Simulation summary

compound & symmetry & case & method & remark & result \\
\hline
amorphous TiO₂ surface bearing 4.1 OH groups per nm² & - & reaction C4H12NSi* + H2O → C4H13NOSi + H* at a full inhibitor layer of bis(dimethylamino)dimethylsilane (bound by SiMe2(NMe2)2 + H* → SiC4H12N* + C2H7N; 2.0 per nm²), 10 Pa gas pressure, 1.46 nm² cell & transition-state theory on r2SCAN+rVV10 & this method missed its lab check on layers' densities and losses; one patch of a glass that a learned potential made; the loss may only thin the layer; with estimated vibrations & log10 of the site-normalised net rate (s⁻¹) at 150 °C, parallel reactions not considered -5.2; log10 of the site-normalised net rate (s⁻¹) at 250 °C, parallel reactions not considered -4.3; log10 of the site-normalised net rate (s⁻¹) at 350 °C, parallel reactions not considered -3.7; log10 of the site-normalised net rate (s⁻¹) at 450 °C, parallel reactions not considered -3.2 \\
Lu-substituted InGaZnO₄ (R3m, 25% of the Zn sublattice, 3.1×10²¹ cm⁻³) & - & crystal with separate Ga and Zn layers, neutral dopants in a periodic supercell, undoped r2SCAN lattice parameters, without SOC & LAK on r2SCAN geometries & the same calculation in HSE06 missed its lab check & optical effective mass along the c axis (undoped host, rigid bands, same electron concentration) 0.960 m0; m*_opt ⊥ c (undoped host, rigid bands, same n) 0.555 m0 \\
benzene adsorbed on fluorinated monoclinic HfO2(-111), with 18.3 F per nm² & - & non-dissociative adsorption, θ = 0.76 nm⁻² & r2SCAN+rVV10 & the surface is metastable, as it has a lower form & adsorbate net charge from Bader analysis 0.05 e; vacuum level shift upon adsorption -0.16 eV \\
amorphous In-Ga-Zn oxide (In:Ga:Zn = 2:1:1) & - & O atom (bonded to 3 In and 1 Zn; 3.30 Å from the defect) at an O vacancy (charge +2; the missing O was bonded to 2 In, 1 Ga and 1 Zn; nearest metals Zn at 2.2 Å, Ga at 2.4 Å, In at 2.4 Å, In at 2.6 Å and Zn at 3.5 Å) & r2SCAN & such values missed their lab check; a learned potential made the glass & ¹⁷O QCC (C_Q) -2.23 MHz; ηQ 0.74 \\
a-In–Ga–Zn–O with cation ratio In:Ga:Zn = 3:1:2 & - & O atom (bonded to 2 In and 2 Zn at 1.95 to 2.30 Å), defect-free quenched configuration #3 & r2SCAN with semicore states & such values missed their lab check; a learned potential made the glass; the sign means little, as η is near 1 & ¹⁷O QCC (C_Q) 2.53 MHz \\
Co(CO)₂(NO)* dissociation into Co(CO)₂* and NO* on the Co/Si-terminated CoSi₂(110) surface & - & - & r2SCAN+rVV10//rev-vdW-DF2 & the same calculation in rev-vdW-DF2 missed its lab check & energy barrier for the surface reaction from the adsorbed initial state 0.61 eV \\
IrAl & Pm-3m & free-standing 1.06 nm thick (110) film, 5 atomic layers, with 7.9 F atoms/nm² adsorbed in an ordered layer on the top face & PBEsol + non-self-consistent spin-orbit coupling on rescaled r2SCAN geometries & - & DOS at EF per conductor atom 0.305 states/(eV atom) \\
gaseous HfCl4(NHMe2)⁻ & - & doublet, anion of: tetrachloro(dimethylamine)hafnium & ωB97X-D3(BJ) & - & vibrational zero-point energy 2.725 eV \\
a-In–Ga–Zn–O with cation ratio In:Ga:Zn = 1:2:1 & - & O atom (neighbours Ga at 1.82 Å (which has 4 O), Zn at 1.99 Å (4 O), In at 2.16 Å (4 O); 3.06 Å from the defect) at an O vacancy (charge +1; the missing O was bonded to 1 In and 2 Ga; nearest metals Ga at 1.7 Å, In at 1.8 Å, Ga at 2.8 Å, Zn at 3.3 Å and Ga at 3.4 Å) & LAK on r2SCAN geometries & a learned potential made the glass; this form is never the stable one in HSE06 & s-orbital spin population in the atom's PAW sphere 0.005 electrons; spin-up minus spin-down p occupancy of the atom's PAW sphere 0.074 electrons \\
beta-gallium sesquioxide & - & copper substitutional on gallium (Cu_{Ga}), at the Ga site with 6 O neighbors (average distance 2.00 Å), spin moment 3 μB in the +1 charge state and 2 μB in the 0 charge state & HSE06 + one-dimensional multiphonon theory & the host also self-traps holes; near or past the s-wave limit, so it only shows fast capture; such values missed their lab check badly, and real capture can be far faster & hole trapping cross-section at 300 K, direct multiphonon mechanism, trap charge 0 before capture 8.3e-16 cm²; hole trapping cross-section at 150 K, direct multiphonon mechanism, trap charge 0 before capture 4.4e-16 cm²; hole trapping cross-section at 450 K, direct multiphonon mechanism, trap charge 0 before capture 1.3e-15 cm²; direct multiphonon rate coefficient for hole capture at T = 300 K into the defect with initial charge q = 0 5e-09 cm³/s; activation energy of the hole capture cross section near 300 K for charge state 0 0.03 eV \\
gas-phase reaction SeHI → Se + HI & - & - & CCSD(T)//PBE0-D3(BJ) & not checked against measurements; the products need a change of spin & enthalpy of activation at 298 K (one step) 216.2 kJ mol⁻¹ \\
freestanding (210)-oriented antipolar Pbca ZrO₂ thin film with a thickness of 3 cation layers & - & indexed with a = 10.1 Å, b = 5.3 Å, c = 5.1 Å, no adsorbates & HSE06 on r2SCAN+rVV10 geometries & this method missed its lab check; it may have no barrier to the lower form; only metastable; the k-mesh can miss a band edge & ionization energy from the bulk VBM at the surface with the higher vacuum level 6.96 eV; bulk-based ionization potential (IP) of the surface with lower E_vac 6.69 eV \\
Ge (germanium) & Fd-3m & pulled along [100] under a steady isostatic pressure of 4 GPa, otherwise free to deform, stress and strain zeroed after pressurization & PBEsol & - & true stress σ at a tensile strain of 15% 14.0 GPa; true stress σ at a tensile strain of 17.5% 15.5 GPa; true stress σ at a tensile strain of 20% 16.6 GPa; true stress σ at a tensile strain of 22.5% 17.1 GPa; true stress σ at a tensile strain of 25% 16.5 GPa \\
RuLuGe & Pnma & DFT-r2SCAN optimised structure, b0 < a0 < c0 & PBEsol + Boltzmann transport with a constant relaxation time & the same calculation in r2SCAN missed its lab check on Hall coefficients for a constant mean free path; so anisotropic that a polycrystal's value can lie far from the mean & weak-field ordinary Hall coefficient at 295 K with the magnetic field along the a axis 1.89 ×10⁻¹⁰ m³/C; weak-field ordinary Hall coefficient at 295 K with the magnetic field along the b axis 4.42 ×10⁻¹⁰ m³/C; RH (ordinary, B → 0, B ∥ c, T = 295 K, negative if electron-like) 4.70 ×10⁻¹⁰ m³/C; orientationally averaged weak-field ordinary Hall coefficient at 295 K 3.67 ×10⁻¹⁰ m³/C \\
two-atom system of uncharged Ca and Cr in free space & - & lowest electronic state found, positive when Cr carries the partial positive charge & scalar-relativistic r2SCAN & - & μ(R = 1.8 Å) -3.82 D; μ(R = 2 Å) -2.92 D; μ(R = 2.2 Å) -0.13 D; μ(R = 2.4 Å) -0.08 D; μ(R = 2.6 Å) -0.10 D \\
clean ruthenium (0001) surface & - & reaction HfCp(NMe2)3 → Hf(C5H5)(NMe2)2* + NMe2* (HfCp(NMe2)3 = (cyclopentadienyl)tris(dimethylamido)hafnium) at a full inhibitor layer of acetic acid (bound by AcOH → C2H3O2* + ½ H2; 7.6 per nm²), less one molecule per cell,, 10 Pa gas pressure, 1.57 nm² cell & transition-state theory on optB88-vdW//r2SCAN+rVV10 & not checked against measurements; from a constrained structure, not a true saddle; with estimated vibrations & log10(k/s⁻¹) from the adsorbed state at 250 °C -29.4 \\
NH₂ on Rh(111) in the presence of preadsorbed acac (1.3 ligands/nm²) & - & 1.57 nm² cell, acac: acetylacetonate & rev-vdW-DF2 & this method missed its lab check on clean surfaces & energy of formation from NH₃(g) and H₂(g) -0.51 eV \\
fluorite calcium difluoride & - & sodium substitutional on calcium (Na_{Ca}), minimum-energy configuration at every charge state & HSE06 & not checked against measurements & relaxation volume in charge state +1 with the Fermi level at the valence band maximum 6.6 Å3; relaxation volume for q = +1, EF at the CBM 18.8 Å3 \\
hydrogen atom adsorbed on the Al termination of Al₃Ta(110) & - & lowest-energy site at a coverage of 1.4 H/nm² & rev-vdW-DF2 & - & lowest of the three vibrational frequencies of H (host atoms fixed) 486 cm^-1; H vib. freq. (fixed host, 2nd highest of 3 modes) 859 cm^-1; highest of three vibrational eigenfrequencies with only the H atom free to move 1105 cm^-1 \\
amorphous oxide of In and Ga in the atomic ratio 3:1 & - & O atom (bonded to 3 In and 1 Ga; 2.71 Å from the defect) at an O vacancy holding two H (charge +2; as one H on metal and a hydroxyl; the missing O was bonded to 1 In and 2 Ga; nearest metals Ga at 1.7 Å, Ga at 2.2 Å, In at 2.4 Å, In at 3.2 Å and Ga at 3.4 Å) & r2SCAN & such values missed their lab check; a learned potential made the glass; includes a lasting rearrangement of the glass & ¹⁷O QCC (C_Q) 2.07 MHz; ηQ 0.52 \\
gas-phase ion-pair formation e⁻ + BMe(OEt) → BMe⁺ + OEt⁻ + e⁻ & - & - & PBE0-D3(BJ)//ωB97X-D3(BJ) & not checked against measurements & thermochemical reaction threshold ΔE(0 K) 11.85 eV \\
aqueous conversion of [Ru(OH)4(H2O)2]⁻ (octahedral, doublet) to [Ru(OH)4]⁻ (square planar, quartet) & - & liquid water as the balancing species & ωB97M-V/SMD//B3LYP-D4 with no outer waters & not checked against measurements & standard-state Gibbs free energy change (25 °C) -3.0 kJ mol⁻¹ \\
gaseous Co(allyl)(CO) & - & name: (allyl)(carbonyl)cobalt & ωB97M-V//ωB97X-D3(BJ) & spin-contaminated & C 2p weight in the hole orbital created by vertical ionization 71 %; Co 3d weight in the hole orbital created by vertical ionization 12 %; Co 4s weight in the hole orbital created by vertical ionization 9 %; ionized-orbital character not attributable to occupied free-atom shells (vertical ionization) 4 %; RMS radius of the vertically ionized orbital 2.0 Å \\
two-atom system of uncharged K and Xe in free space & - & unrestricted formalism, lowest electronic state obtained & scalar-relativistic r2SCAN & - & ⟨S²⟩ value at R = 2 Å 0.75; ⟨S²⟩ value at R = 2.2 Å 0.75; ⟨S²⟩ value at R = 2.4 Å 0.75; ⟨S²⟩ value at R = 2.6 Å 0.75; ⟨S²⟩ value at R = 2.8 Å 0.75; ⟨S²⟩ value at R = 3 Å 0.75 \\